First-principles data

With DD-r2SCAN, we obtain for C on O's site in monoclinic HfO2 in P21/c (on the O site with 3 Hf neighbours at a mean 2.08 Å, net spin 0 μB at charge +2 and 1 μB at charge +1, in a metastable form at charge +2) (remark: one charge is never the lowest (negative U); the spin is unsure; a lower electronic state was found; such values missed their lab check) a Franck–Condon shift dFC in charge state +2, from the geometry of charge state +1 of 1.30 eV, a Huang–Rhys factor S for relaxation in charge state +2 from the geometry of charge state +1 of 31, an effective phonon energy at charge +2, +2/+1 configuration coordinate of 36 meV, a Franck–Condon shift dFC in charge state +1, from the geometry of charge state +2 of 1.27 eV, a Huang–Rhys factor S for relaxation in charge state +1 from the geometry of charge state +2 of 32 and an effective phonon energy at charge +1, +2/+1 configuration coordinate of 34 meV.